First-principles data

Calculations on Sr2In2O5 in C2/m with r2SCAN meta-GGA yield a B/G ratio of 2.46, a longitudinal elastic wave velocity (v_l) of 5.66 km s⁻¹, a transverse elastic wave velocity v_t of 2.91 km s⁻¹, a mean sound velocity v_m of 3.26 km s⁻¹, a T_D of 395 K and a lower limit of lattice thermal conductivity of 1.1 W/(m K).

Calculations on TiPd2Pt9 in P4/mmm with r2SCAN meta-GGA yield a rigidity modulus of 79.5 GPa, a modulus of elasticity of 216 GPa, a Poisson coefficient of 0.36, a crystal density of 18.5 g/cm^3, a bulk modulus of 251 GPa and a universal anisotropy index A^U of 0.26.

With r2SCAN+rVV10, we obtain for K2HgSe2 in C2/m a V_zz(K) of 2.57 ×10²¹ V/m², a η of the EFG at K of 0.29, a modulus of the potassium nuclear quadrupole coupling e²Qq/h of 3.75 MHz, a K NQR frequency ν_NQR (highest line) of 1.90 MHz, a V_zz(Se) of 35.6 ×10²¹ V/m² and a η of the EFG at Se of 0.05.

Calculations on KCdBr2Cl in P21/m with r2SCAN+rVV10 yield a V/N of 30 A^3/atom.